Within LDA, ScGaAl2N4 (P-42m) is found to have an electron effective mass m* of 0.90 m_e.

Sr2HfZrO6 (P4/mmm, #123) (external pressure of 5 GPa) was studied in revPBE, where its electron effective mass m* equals 0.49 m_e.

Within rev-vdW-DF2, K3BaSe2Br (P4/mmm) is found to have an electron effective mass m* of 0.30 m_e.

Within PBE, GeSi2O6 (C2, #5) (-1.5% [001] uniaxial strain) is found to have an electron effective mass m* of 0.54 m_e.

Within PBEsol, BaSrHfSnO6 (Pmmm, #47) is found to have an electron effective mass m* of 0.34 m_e.

Within mBJ, GaB2N2P (Amm2, #38) is found to have an electron effective mass m* of 0.51 m_e.

Within PBE+D3(BJ), InGaAl2S6 (R3, #146) is found to have an electron effective mass m* of 0.13 m_e.

Within revPBE, BaCa2Ti3O9 (Cmmm, #65) (same cell size and shape as BaSr2Ti3O9) is found to have an electron effective mass m* of 0.60 m_e.

Within PBE, CsAuCuI3 (Ama2) is found to have an electron effective mass m* of 0.33 m_e.

As measured, BaTiO3 (P4mm) has an electron mass of 6.5 m_e (n-type). tetragonal barium titanate (P4mm, #99) (external pressure of 7.5 GPa) was studied in PBE, where its electron effective mass m* equals 0.59 m_e.

Within LDA, Sc3InGa2N6 (C2) (on the lattice of Sc3InAl2N6) is found to have an electron effective mass m* of 0.50 m_e.

W2Mo2S7Se (P3m1, #156) was studied in LDA (remark: doubtful), where its electron effective mass m* equals 0.61 m_e.

YSc3InN5 (Cmcm) was studied in revPBE, where its electron effective mass m* equals 0.30 m_e.

Within LDA, ZrPCl (P-4m2) (at 2 GPa) (remark: doubtful: the gap is so narrow that the bands may be inverted) is found to have an electron effective mass m* of 0.16 m_e.

Within AM05, MgCdGa4O8 (F-43m, #216) (+1% [110] uniaxial strain) is found to have an electron effective mass m* of 0.24 m_e.

rutile hafnium oxide (P4_2/mnm, #136) (ε_biax = +1.6% in the (001) plane) was studied in PBEsol, where its electron effective mass m* equals 0.70 m_e.

ZnGa6SiN8 (P-42m, #111) (under +1.2% shear between [110] and [001]) was studied in PBEsol, where its electron effective mass m* equals 0.19 m_e.

ordered Ge0.5Si0.5O2 (F-43m, #216) was studied in PBE, where its electron effective mass m* equals 0.48 m_e.

Within RPBE, BeZnSeTe (P3m1, #156) (ε_biax = +3% in the (0001) plane) is found to have an electron effective mass m* of 0.21 m_e.

Within PBEsol, chalcopyrite silver indium sulfide (I-42d, #122) (remark: doubtful: the gap is so narrow that the bands may be inverted) is found to have an electron effective mass m* of 0.06 m_e.

Within PBEsol, KLaTi2O6 (Amm2, #38) (+3% [100] uniaxial strain) (remark: doubtful) is found to have an electron effective mass m* of 0.59 m_e.

Mg2SeTe (R3m) was studied in PBEsol, where its electron effective mass m* equals 0.19 m_e.

silver tellurite (Ag2TeO3) (Pma2, #28) was studied in revTPSS, where its electron effective mass m* equals 0.72 m_e.

Within LDA, Ga2AlN3 (Cmc2_1, #36) (ε_biax = -0.8% in the (001) plane) is found to have an electron effective mass m* of 0.24 m_e.